Relaxed structures from a DFT study of C on Hf's site near the interface of monoclinic HfO2(001) on amorphous SiO2

They can include metastable forms and reference structures, such as a clean host or a free molecule. Learned potentials proposed many of the starting structures, and made any amorphous part.

A periodic cell (CHf99O356Si78, charge +1, net moment 1 μB), relaxed in HSE06:
534
Lattice="11.5873 11.5557 0 -11.3424 11.5557 0 0 0 26.6217" pbc="T T T"
O -0.923 1.831 0.111
O 0.548 4.055 0.124
O 1.172 6.653 0.137
O -3.495 8.824 0.134
O 7.901 8.795 0.058
O -7.966 11.313 0.092
O 3.415 11.298 0.066
O -0.85 13.393 0.116
O 0.658 15.646 0.05
O 2.995 20.203 0.089
O 3.023 8.628 0.169
O -4.986 15.629 0.25
O 1.293 18.305 0.208
C 4.446 6.037 0.349
O 6.298 15.698 0.308
O -8.52 13.844 0.503
O 2.915 13.845 0.522
O -1.677 16.882 0.473
O 0.709 20.877 0.527
O -1.795 5.294 0.562
O 5.415 6.799 0.601
O 0.676 9.241 0.563
Hf -5.738 11.348 0.649
O -3.855 11.792 0.621
O -5.994 7.026 0.744
Hf 5.667 11.4 0.691
O 7.568 11.761 0.677
Hf 3.685 18.349 0.936
Hf -1.43 8.987 1.002
Hf -1.358 20.583 0.954
O 4.038 5.132 1.133
Hf -3.688 4.489 1.249
Hf 0.909 13.808 1.225
Hf 0.815 2.223 1.255
Hf -6.467 14.692 1.329
Hf -3.451 16.006 1.271
Hf -2.19 12.314 1.422
Hf 9.25 12.346 1.407
Hf 4.859 14.762 1.385
Hf 0.213 5.591 1.617
Hf 6.799 7.949 1.64
Hf -9.048 10.099 1.559
Hf 2.39 10.155 1.617
Hf 0.262 17.159 1.578
Hf -4.63 7.979 1.693
O 5.81 9.645 1.821
O -10.136 11.863 1.784
O 1.308 11.906 1.808
O 8.443 14.236 1.805
O 3.747 16.476 1.761
O -5.608 9.724 1.886
O -2.981 14.204 1.857
O -0.762 7.351 2.036
O -0.741 18.923 1.992
O -5.855 12.996 2.337
O -1.329 10.68 2.427
O 10.116 10.669 2.398
O 5.617 13.036 2.364
O -3.621 17.715 2.421
O -3.709 6.166 2.469
O 1.029 15.353 2.543
O 0.952 3.743 2.595
O -8.176 8.368 2.567
O 3.181 8.511 2.601
O -0.646 1.735 2.742
O -2.818 8.647 2.725
O 8.522 8.652 2.662
O 3.924 11.027 2.734
O -0.523 13.321 2.746
O -7.607 10.988 2.79
O -5.015 15.546 2.792
O 6.438 15.587 2.825
O 1.79 17.837 2.822
O 1.704 6.179 2.915
O -7.749 14.56 3.085
O -1.118 5.105 3.239
O 3.672 14.425 3.226
O -1.063 16.662 3.181
O 1.193 9.782 3.312
O -3.198 12.094 3.292
O 8.283 12.124 3.292
O 1.382 21.305 3.281
O 5.829 7.542 3.394
O -5.578 7.586 3.492
Hf -1.951 6.952 3.723
Hf 4.803 9.333 3.706
Hf -11.13 11.554 3.661
Hf 0.32 11.588 3.689
Hf -4.166 13.833 3.703
Hf 7.256 13.847 3.683
Hf 2.749 16.188 3.695
Hf -1.864 18.526 3.693
Hf -6.63 9.37 3.75
Hf 2.524 4.599 3.872
Hf 4.097 12.631 4.035
Hf -7.384 12.683 3.979
Hf 1.768 7.944 4.106
Hf -2.793 10.286 4.119
Hf 8.643 10.297 4.088
Hf 1.893 19.492 4.135
Hf -0.644 3.344 4.171
Hf -5.145 5.694 4.182
Hf -0.478 14.924 4.158
Hf -5.056 17.225 4.155
O 6.634 10.023 4.422
O -9.408 12.417 4.372
O 2.065 12.358 4.415
O -2.621 3.042 4.511
O 4.3 5.368 4.46
O -4.809 10.025 4.461
O -2.479 14.591 4.52
O 4.447 16.955 4.481
O -0.128 19.112 4.547
O -0.235 7.546 4.589
O 10.533 10.555 5.036
O -5.508 12.892 5.01
O 5.982 12.871 5.033
O -3.243 5.934 5.125
O 3.64 8.23 5.14
O -0.928 10.57 5.075
O 1.43 15.207 5.099
O -3.144 17.49 5.083
O 1.262 3.642 5.16
O -7.818 8.268 5.157
O -0.306 1.458 5.344
O 4.359 10.711 5.322
O -7.094 10.754 5.337
O -0.189 13.041 5.345
O -2.4 19.942 5.335
O -2.503 8.387 5.381
O -4.737 15.343 5.373
O 6.721 15.337 5.387
O 2.194 17.646 5.409
O 2.064 6.058 5.475
O -7.769 13.701 5.82
O 1.367 8.961 5.915
O -3.195 11.317 5.923
O 8.266 11.282 5.91
O 3.72 13.609 5.908
O -0.848 15.969 5.938
O 1.479 20.531 5.914
O -0.984 4.382 5.975
O 5.947 6.609 6.002
O -5.504 6.597 6.053
Hf 1.587 1.74 6.298
Hf -5.192 10.967 6.291
Hf 6.263 10.958 6.276
Hf 1.721 13.299 6.293
Hf -2.861 15.622 6.345
Hf -0.497 20.18 6.327
Hf -2.997 4.061 6.361
Hf 3.93 6.368 6.387
Hf -0.606 8.624 6.354
Hf 4.056 17.918 6.379
Hf -8.355 9.662 6.739
Hf 3.099 9.656 6.736
Hf -1.444 11.981 6.724
Hf 10.011 11.969 6.71
Hf -6.032 14.323 6.707
Hf 5.441 14.312 6.726
Hf 0.741 5.074 6.845
Hf -3.765 7.355 6.803
Hf 0.898 16.63 6.787
Hf -3.654 18.908 6.771
O 2.132 11.445 7.038
O -9.319 11.459 7.025
O -4.753 9.132 7.1
O 6.705 9.123 7.083
O -2.371 13.806 7.133
O 9.08 13.786 7.126
O 4.489 16.095 7.142
O 4.376 4.551 7.15
O -0.028 18.42 7.225
O -0.153 6.869 7.268
O -5.147 12.618 7.64
O 6.323 12.599 7.649
O -0.467 21.832 7.632
O 1.637 3.351 7.73
O -0.59 10.281 7.656
O 1.771 14.915 7.71
O -2.778 17.22 7.749
O -2.899 5.657 7.782
O -7.465 7.964 7.762
O 3.993 7.961 7.755
O 0.097 1.285 7.948
O -6.684 10.523 7.923
O 4.779 10.518 7.917
O -2.118 8.197 8.043
O 0.226 12.845 7.952
O -4.33 15.187 7.982
O 7.14 15.179 7.998
O 2.57 17.476 8.032
O -1.999 19.751 8.007
O 2.446 5.911 8.067
O 2.006 9.301 8.506
O -2.525 11.643 8.516
O 8.942 11.633 8.509
O -7.096 13.976 8.5
O 4.403 13.992 8.54
O 2.132 20.865 8.495
O -0.323 4.712 8.646
O 6.648 7.03 8.649
O -0.193 16.266 8.604
O -4.8 7.041 8.684
Hf -5.799 8.812 8.941
Hf 5.661 8.809 8.931
Hf -10.382 11.113 8.872
Hf 1.087 11.113 8.881
Hf -3.437 13.436 8.899
Hf 8.03 13.425 8.905
Hf 3.32 4.209 8.985
Hf 3.444 15.768 8.973
Hf -1.247 6.526 9.097
Hf -1.115 18.071 9.055
Hf -6.649 12.157 9.279
Hf 4.821 12.152 9.281
Hf 0.153 2.888 9.389
Hf -4.369 5.21 9.448
Hf -2.088 9.839 9.367
Hf 9.372 9.826 9.352
Hf 0.277 14.453 9.373
Hf -4.25 16.768 9.431
Hf 2.611 19.116 9.449
Hf 2.481 7.557 9.465
O -4.076 9.543 9.728
O 7.385 9.531 9.719
O -8.644 11.816 9.66
O 2.826 11.817 9.661
O -1.835 2.437 9.872
O 0.523 7.099 9.944
O -1.71 13.996 9.863
O -6.25 16.44 9.863
O 5.215 16.452 9.86
O 0.647 18.663 9.909
O -0.208 10.139 10.211
O -4.764 12.406 10.242
O 6.706 12.401 10.248
O -0.091 21.695 10.189
O 2.017 3.184 10.314
O 2.141 14.74 10.302
O -2.508 5.386 10.416
O -7.042 7.743 10.385
O 4.422 7.741 10.379
O -2.383 16.932 10.375
O 0.463 0.994 10.545
O -6.331 10.235 10.507
O 5.134 10.232 10.504
O 7.457 14.85 10.533
O -4.009 14.851 10.522
O 2.835 5.602 10.649
O 0.587 12.553 10.553
O 2.953 17.163 10.627
O -1.774 7.923 10.736
O -1.653 19.474 10.711
O 2.108 8.832 11.113
O 8.964 10.95 11.125
O -2.498 10.958 11.138
O -7.032 13.193 11.05
O 4.438 13.174 11.063
O 2.23 20.392 11.098
O -0.095 15.43 11.242
O -0.216 3.86 11.266
O -4.756 6.121 11.518
Hf -9.026 12.77 11.527
Hf 2.443 12.767 11.528
O -4.626 17.68 11.501
Hf -2.251 3.626 11.599
Hf 4.708 5.921 11.63
Hf -4.405 10.46 11.603
Hf 7.057 10.46 11.596
Hf -2.13 15.184 11.578
Hf 4.827 17.481 11.627
Hf 0.113 8.252 11.729
Hf 0.236 19.803 11.7
Hf -0.71 11.536 11.841
Hf 10.749 11.533 11.825
Hf -5.218 13.758 11.788
Hf 6.247 13.756 11.793
Hf -7.614 9.467 11.895
Hf 3.854 9.467 11.896
Hf 1.551 4.593 12.043
Hf 1.675 16.148 12.024
O -8.441 11.143 12.335
O 3.012 11.137 12.338
Hf -3.06 7.031 12.398
O -3.945 8.76 12.373
O 7.52 8.762 12.37
Hf -2.936 18.591 12.385
O -6.334 15.417 12.485
O 5.127 15.413 12.484
O 1.463 6.876 12.591
O 1.582 18.426 12.562
O -0.464 9.838 12.721
O -0.335 21.389 12.694
O -1.714 13.211 12.793
O 9.752 13.203 12.791
O 2.661 14.447 12.845
O 2.542 2.891 12.853
O -4.144 12.233 12.872
O 7.324 12.226 12.871
O -7.464 7.703 12.989
O 4.015 7.698 12.983
O -3.734 14.631 13.031
O 7.731 14.623 13.041
O -2.118 4.934 13.106
O -6.009 10.511 13.079
O 5.45 10.512 13.079
O -10.655 12.2 13.143
O -2 16.504 13.073
O -0.987 7.063 13.175
O 0.798 12.2 13.17
O -0.862 18.625 13.159
O 3.289 5.385 13.276
O 3.403 16.942 13.261
Si -7.343 14.668 13.543
Si 4.116 14.667 13.542
Si 2.727 6.88 13.592
O -6.565 13.158 13.589
O 4.895 13.157 13.596
Si -3.102 13.267 13.64
Si 8.366 13.256 13.642
O 0.588 16.331 13.637
Si 2.834 18.433 13.581
O 0.469 4.776 13.66
Si -0.88 5.58 13.949
Si -0.76 17.137 13.922
Si -6.311 11.611 14.229
Si 5.151 11.611 14.233
O 1.605 9.819 14.272
O 1.719 21.365 14.255
O -3.398 6.932 14.371
O -3.266 18.484 14.362
Si -10.646 11.269 14.456
Si 0.818 11.273 14.485
O 10.778 11.003 15.045
O 2.34 7.408 15.07
O -0.671 10.992 15.11
O -7.548 11.051 15.058
O 3.924 11.051 15.077
O -7.425 15.08 15.056
O 4.025 15.084 15.053
O 2.422 18.95 15.057
O -3.155 13.242 15.262
O 8.323 13.234 15.263
O -5.215 11.812 15.385
O 6.259 11.812 15.376
Si 1.63 8.792 15.537
O -0.929 16.936 15.52
Si 1.733 20.343 15.526
O -1.034 5.4 15.553
O -2.488 9.08 15.608
O 8.961 9.094 15.576
O -9.839 11.947 15.706
O 1.639 11.963 15.721
Si -3.252 7.644 15.792
Si -3.112 19.2 15.78
O 0.086 8.601 15.941
O 0.189 20.188 15.948
Si -1.088 9.728 16.048
Si -0.988 21.316 16.007
Si -4.452 12.938 16.238
Si 7.015 12.944 16.228
Si -8.571 11.113 16.287
Si 2.901 11.126 16.307
O 6.772 7.83 16.425
O -4.712 7.86 16.422
O 6.126 14.298 16.432
O -5.346 14.287 16.464
Si -6.737 15.135 16.501
Si 4.735 15.142 16.489
O -9.009 9.586 16.665
O 2.453 9.6 16.684
O 4.768 5.151 16.81
O 4.904 16.715 16.79
O -2.485 6.836 16.997
O -2.309 18.418 16.981
Si -1.227 5.835 17.095
Si -1.077 17.381 17.062
O 10.26 10.321 17.501
O -7.832 14.515 17.501
O 3.659 14.521 17.507
O 0.091 6.6 17.636
O 4.558 7.719 17.627
O -1.162 10.221 17.569
O -7.936 11.866 17.551
O 3.537 11.877 17.573
O 0.281 18.1 17.569
O -6.888 7.705 17.688
O -4.111 12.315 17.688
O 7.336 12.331 17.686
Si -5.377 8.307 17.806
Si 6.066 8.322 17.771
O 6.317 9.905 17.843
Si 4.164 6.169 17.92
O -5.128 9.89 17.904
Si 4.329 17.698 17.947
O 2.58 6.032 18.081
O 2.751 17.539 18.135
O -1.437 4.644 18.217
O -1.305 16.193 18.184
Si -8.277 13.233 18.354
Si 3.216 13.249 18.377
O 1.494 1.687 18.685
Si -4.399 11.077 18.722
Si 7.041 11.075 18.694
O 1.648 13.271 18.723
Si 1.181 6.376 18.794
Si 1.327 17.905 18.776
Si -1.362 10.552 19.121
Si 10.071 10.572 19.068
O -4.794 7.672 19.194
O 6.608 7.72 19.192
O 4.892 5.712 19.288
O 5.105 17.205 19.274
O -2.964 10.684 19.382
O 8.472 10.67 19.351
O -0.564 11.909 19.453
O 10.861 11.916 19.461
O 1.449 19.249 19.645
Si -0.74 4.357 19.684
O 0.671 5.154 19.719
O 1.331 7.695 19.697
O -7.371 13.27 19.672
O 4.133 13.291 19.688
Si -0.627 15.907 19.66
O 0.777 16.711 19.715
Si 0.39 1.449 19.848
O -5.476 11.406 19.879
O 5.966 11.377 19.857
Si 0.53 13.012 19.867
O -0.589 20.926 19.917
O -0.435 2.815 20.003
O -0.691 9.389 20.041
O -0.319 14.369 20.006
Si -5.309 6.415 20.065
Si 6.089 6.462 20.054
O -4.072 5.432 20.336
O -4.023 17.017 20.29
O -9.636 10.107 20.451
O 1.858 10.107 20.503
Si 0.853 20.461 20.497
Si 0.765 8.905 20.576
Si -6.517 12.344 20.666
Si 4.977 12.344 20.675
O -1.653 4.849 20.927
O -1.58 16.415 20.867
O -10.139 12.543 21.193
O 1.331 12.544 21.221
O -5.978 6.809 21.498
O 5.443 6.85 21.504
O -7.646 11.537 21.54
O -5.532 13.314 21.489
O 6.003 13.262 21.502
Si -3.036 16.596 21.494
Si -3.116 4.991 21.559
Si -9.25 11.224 21.572
Si 2.244 11.242 21.606
O 3.842 11.557 21.555
O 5.374 15.734 22.002
O -6.172 15.778 22.034
O 0.662 8.464 22.143
O -3.625 15.197 22.122
O 0.67 20.04 22.056
O 7.9 15.13 22.162
Si 6.399 14.538 22.379
Si -5.112 14.587 22.351
Si 5.057 5.735 22.6
Si 5.183 17.238 22.577
O -3.036 17.803 22.602
O -3.137 6.159 22.704
O -9.727 10.605 23.014
O 1.81 10.623 23.065
O 3.689 17.357 23.118
O 3.606 5.9 23.264
Si 0.875 20.902 23.404
Si 0.891 9.33 23.488
O -5.437 5.814 23.867
O -5.268 14.032 23.876
O 6.196 13.999 23.903
O -5.272 17.402 23.851
Si -3.895 18.22 23.92
O -0.557 21.408 23.938
Si -4.035 6.566 24.003
O -0.54 9.774 24.064
O 7.113 8.217 24.186
O -4.298 8.13 24.266
O -1.177 12.216 24.349
O 10.28 12.296 24.342
O -0.05 2.983 24.445
O -0.15 14.549 24.429
O 1.866 16.152 24.36
O -3.082 10.338 24.511
O 8.288 10.448 24.488
O 1.801 4.824 24.587
O -7.784 12.989 24.594
O 3.656 12.987 24.591
Si 3.36 16.697 24.566
O 1.45 19.984 24.601
Si 3.337 5.167 24.672
O 1.559 8.451 24.69
O -0.56 17.092 24.734
O -0.731 5.46 24.793
Si -1.57 10.72 24.843
Si 9.817 10.801 24.79
Si -6.488 13.946 24.895
Si 4.947 13.965 24.903
O -7.128 15.428 25.025
O 4.302 15.433 24.959
Si 0.473 15.906 25.058
Si -0.307 1.611 25.22
Si 0.388 4.372 25.15
Si -0.255 13.173 25.217
O -3.125 17.655 25.221
O -3.287 5.987 25.324
Si -4.123 9.371 25.298
Si 7.27 9.441 25.257
O -5.457 10.172 25.684
O 5.943 10.223 25.695
O -10.175 12.568 25.681
O 1.251 12.662 25.683
Si -1.604 17.807 25.728
O 3.554 17.752 25.714
Si -1.752 6.191 25.81
O 3.834 6.236 25.836
O -1.315 7.705 26.029
Si -8.552 12.632 25.987
Si 2.885 12.652 25.978
O -1.159 19.313 25.983
Si 1.49 19.787 26.196
Si 1.468 8.133 26.275
O 9.962 10.775 26.411
O -6.059 13.346 26.352
O 5.34 13.358 26.376
O -1.422 10.737 26.463
